Formula	Symmetry	System	Functional	Remark	Result
gas-phase dissociative electron attachment e⁻ + CuCp(CO) → Cu(CO) + Cp⁻	-	-	PBE0-D3(BJ)//ωB97X-D3(BJ)	not checked against measurements	thermochemical threshold energy at 0 K 1.95 eV
clean GaN(0001) 2x2, Ga adatom model	-	reaction H2(g) → H* + H* (dissociative adsorption; H goes to the Ga adatom and H to the Ga rest atom) at an adatom and the nearest rest atom (bare Ga and bare Ga), 1.05 nm² cell	transition-state theory on rev-vdW-DF2//r²SCAN+rVV10	r2SCAN+rVV10 missed its lab check on barriers	log10 of the rate of crossing the barrier in s⁻¹ (from the gas at 1 Torr, per free site, 700 °C) 2.6; log10 of the rate of crossing the barrier in s⁻¹ (from the gas at 1 Torr, per free site, 900 °C) 2.8; log10 of the rate of crossing the barrier in s⁻¹ (from the gas at 1 Torr, per free site, 1100 °C) 3.0
Si(100)-(2×1) with every dimer capped by one OH and one H, the OH groups aligned on one side of the row	-	B atom (in BCl2; bonded to 2 Cl, and to O of the surface) of reacted BCl3 (split into BCl2HO (with OH from the slab, with no bond to the surface) and Cl (on Si)), coverage 0.85 per nm²	HSE06 ΔSCF on r²SCAN+rVV10 geometries	its lab check passed, but had no case like this; other products may be lower	core-level B 1s binding energy (from the vacuum level of the adsorbate-free surface, calibrated to one measured line) 197.47 eV
amorphous In-Ga-Zn oxide (In:Ga:Zn = 1:3:2)	-	O atom (bonded to 2 Ga and 1 Zn at 1.82 to 1.97 Å) (the lower in coupling of 2 such), defect-free, quenched sample 5	r²SCAN with semicore states	such values missed their lab check; a learned potential made the glass	quadrupole coupling C_Q of ¹⁷O 4.14 MHz
the reaction cyclo[CH(SiI2)CHCHCHCH]* → (Cp)* + SiI2* on Co/Si-terminated CoSi(100)	-	-	optB88-vdW//rev-vdW-DF2	the same calculation in rev-vdW-DF2 missed its lab check; a bond is so stretched that an adsorbate may be little more than its pieces; the barrier may be far too high, as the path may not begin at the reactant's lowest pose	activation barrier from the adsorbed reactant 0.79 eV
the asymmetric 70.5° tilt grain boundary about [110], (0 0 1)/(-2 2 1) in fcc Cu	-	-	PBEsol	not checked against measurements; a lower structure may exist; sensitive to the k-points	grain boundary energy 0.67 J/m²
ordered Ge0.25Si0.75	P-4m2	lead on the silicon site, an ordered alloy, on the 2g site with 2 Si + 2 Ge neighbours at a mean 2.38 Å, with the pure elements as reservoirs	HSE06	not checked against measurements	formation energy with Fermi level in mid gap 1.22 eV; most stable charge with Fermi level in mid gap 0.00 e; formation energy with Fermi level at valence band top (charge 0) 1.22 eV
interstitial H at the coincidence interface of RuAl(110) with N-terminated TiN(111)	-	one solute atom per 1.64 nm², matched at 13:21 surface cells, rotated by 11.3°, TiN strained by 1.7% and -1.2%	PBEsol	the same calculation in r2SCAN missed its lab check; an idealized interface, with no sites tried inside the TiN	Rice-Wang change in the work of separation per solute atom (negative if embrittling) (solute on the TiN fracture surface) -1.54 eV